Simulation summary

compound	system	theory	remark	Bader charge of O (ground state) [e]	Bader charge of O (with the core hole, counting its charge) [e]
hydroxylated m-HfO2(-111) with terminal and bridging OH coverages of 2.3 and 2.3 nm⁻²	surface O atom (bonded to 3 Hf, and to Hf of the adsorbate; 1.4 Å below the adsorbate-free surface's top heavy atom) beside the adsorbed product of the step O-H* + O-Hf(NMe2)3* → (O)2Hf(NMe2)2* + HNMe2 (earlier: Hf(NMe2)4 binds at O-H and loses NMe2 as HNMe2), adsorption density 0.76 nm⁻²	r2SCAN on r2SCAN+rVV10 geometries	the product may have lower forms	-1.35	-0.82